As measured, unstrained Sn (I41/amd) has a band gap of 0 eV (a metal, no gap).
Task: estimate the HSE06 hybrid DFT result for white tin (tin) ((100) plane strained biaxially by -0.8%).
Answer: calculated band gap 0.00 eV

Q: What does DFT (PBEsol) give for Zn2ZrY in P4/mmm, #123?
A: The lowest optical phonon at the zone centre (negative if imaginary) is 117.8 cm⁻¹, the resistivity from phonons at 300 K (in the basal plane) is 53.84 μΩ cm, the resistivity from phonons at 300 K (along c) is 82.39 μΩ cm, the electron-phonon coupling constant λ is 0.444 and the electrons' mean free path at 300 K is 3.012 nm.

Q: What does PET-MAD-S 1.6 (machine-learned potential) give for ZnPt2Hf in P4/mmm, #123?
A: The formation energy is -0.89 eV per atom.

Task: estimate the r2SCAN meta-GGA result for HgZn2Au6Pt3 in Cmm2, #35.
Answer: density 17.51 g/cm³, mean distance to the nearest neighbour 2.746 Å, lattice constant a 4.062 Å, lattice constant b 12.41 Å, lattice constant c 7.895 Å and mean distance from Zn to its 12 nearest neighbours 2.812 Å

Q: What does HSE06 hybrid DFT give for SnInSr in P63mc, #186?
A: The density of states within about 0.2 eV of the Fermi level is 0.450 states/eV per atom.

Task: estimate the DFT (PBEsol) result for sodium cyanamide (Na2CN2) in C2/m, #12.
Answer: formation energy -0.49 eV per atom

Q: What does r2SCAN meta-GGA give for MgCd4Te5 in I-4m2 (-1% biaxial strain in the (001) plane)?
A: The volume is 34.7 Å³ per atom.

Task: estimate the r2SCAN+SOC result for GaB in R3m, #160.
Answer: volume 12.0 Å³ per atom

Q: What does DFT (PBEsol) give for potassium aluminum molybdate (KAlMo2O8) in P-3m1, #164?
A: The volume is 15.8 Å³ per atom.

Task: estimate the r2SCAN meta-GGA result for SnCa2Se2S in Imm2, #44.
Answer: calculated smallest direct gap 1.557 eV

Q: What does DFT (PBEsol) give for InCs2As in Amm2, #38?
A: The formation energy is -0.33 eV per atom.

Task: estimate the M06-SX result for ordered Ga0.625Al0.375As in Amm2, #38.
Answer: calculated band gap 1.95 eV